Computed values

CH$_{4}$N$_{2}$O (Pnma, no. 62), at 4 GPa by DFT-LDA -> calculated smallest direct gap 4.733 eV